{"formula": "Pt", "sg": "Fm-3m", "case": "free-standing 1.13 nm thick (111) film, 5 atomic layers, with 7.5 F atoms/nm² adsorbed in an ordered layer on the top face, 300 K, current along [1-21]", "xc": "GGA-PBEsol", "remark": "not checked against measurements", "ballistic conductance per unit width at E − EF = -0.2 eV [G₀/nm]": 23.2, "ballistic conductance per unit width at E − EF = -0.1 eV [G₀/nm]": 23.1, "ballistic conductance per unit width at E − EF = +0.1 eV [G₀/nm]": 19.5, "ballistic conductance per unit width at E − EF = +0.2 eV [G₀/nm]": 17.1}
{"formula": "(0001) surface of β-Si₃N₄ bearing 6.0 NH₂ and 6.0 NH per nm², with 6.0 NH₂ per nm² replaced by Cl", "case": "one impact of a neutral 50 eV Ar atom, normal incidence aimed 0.08 Å from H and 0.49 Å from N, these being 0.7 Å above and 0.1 Å below the top respectively, slab at 0 K", "xc": "r²SCAN", "remark": "not checked against measurements; a longer run might end differently; one trajectory, not a mean", "permanent energy change of the relaxed substrate and any sputtered or scattered species at rest, referenced to the unbombarded substrate and free projectile [eV]": 10.26}
{"formula": "non-crystalline Ga₂O₃", "case": "O atom (bonded to 3 Ga; 2.68 Å from the defect) at an O vacancy holding two H (charge 0; as two H on metals; the missing O was bonded to 3 Ga; nearest metals Ga at 1.8 Å, Ga at 1.9 Å, Ga at 2.0 Å, Ga at 2.8 Å and Ga at 3.2 Å)", "xc": "r²SCAN", "remark": "such values missed their lab check; a learned potential made the glass", "C_Q (e²qQ/h) of ¹⁷O [MHz]": 4.56, "electric field gradient asymmetry parameter": 0.38}
{"formula": "hydroxylated monoclinic-phase HfO₂(1̄11) at 2.3 terminal plus 2.3 bridging OH per nm²", "case": "reaction O-SiH(NMe2)2* + H2O → O-SiH(NMe2)(OH)* + HNMe2 (co-reactant's ligand exchange; following O-H* + SiH(NMe2)3 → O-SiH(NMe2)2* + HNMe2; the grafted Si is bonded to one O of the surface), periodic cell with a 1.31 nm² cross section", "xc": "r²SCAN+rVV10", "ZPE(TS) − ZPE(adsorbed reactants) [eV]": -0.06, "zero-point energy of the transition state relative to that of the isolated reactants [eV]": 0.06, "vibrational zero-point contribution to the adsorption energy ΔE_ads in the pre-reaction complex [eV]": 0.12, "ZPE correction to the reaction energy from separated reactants to separated products [eV]": 0.11}